First-principles data

Task: estimate the r2SCAN's bands fitted to HSE06's (with spin-orbit coupling) result for La2BaO4 [Fd-3m, #227].
Answer: input bandgap (HSE06+SOC) 4.81 eV